[r2SCAN+rVV10] cubic zinc-blende Al0.75Sc0.25N with 4.17% of the cations substituted by Ca and 4.17% by Hf, zero pressure, one Al32Sc12Hf2Ca2N48 SQS: ECN(Hf) = 4.0, mean bond length at Hf sites = 2.048 Å, ECN(N) = 3.8, mean bond length at N sites = 1.951 Å
[HSE] hafnium zirconate [Pc], Si dopant on a Hf site next to a C dopant on an O site, polar orthorhombic phase, Hf and Zr in alternate (001) planes, charge -1, spin 1/2, on the O site with 2 Hf and 2 Zr at a mean 2.19 Å, about C1 symmetry, nucleus: Zr with 6 O at 2.04 to 2.28 Å and 1 C at 2.33 Å, 2.33 Å from the atom with the most spin (remark: this charge is never the stable one; the isotropic part lacks core polarization): ⁹¹Zr anisotropic hyperfine coupling constant b (A∥ = a + 2b) = -6.84 MHz